Calculations on Si(nPr)(OMe)3 adsorbed on amorphous SiO2 with 4.1 Si-CH3 per nm² (molecular adsorbate, areal density 0.69 nm⁻²) with HSE06-D3//r²SCAN+rVV10 (remark: not checked against measurements; one small patch, and a learned potential made the glass) yield an adsorption energy (negative if bound) of -0.83 eV.
Calculations on ZrCl<sub>4</sub> adsorbed on silicon (100)-(2×1) terminated with one H per dimer atom (molecular adsorbate, areal density 0.85 nm⁻²) with RPBE-D3//r²SCAN+rVV10 (remark: not checked against measurements) yield an adsorption energy (negative if bound) of -0.44 eV.
Calculations on Hf(NEt2)4 adsorbed on amorphous HfO2 with 6.7 OH per nm² (coverage 0.42 per nm², intact) with rev-vdW-DF2//r²SCAN+rVV10 (remark: not checked against measurements; one small patch, and a learned potential made the glass; at best metastable, as a reacted form is lower in r2SCAN+rVV10) yield an adsorption energy (negative if bound) of -1.13 eV.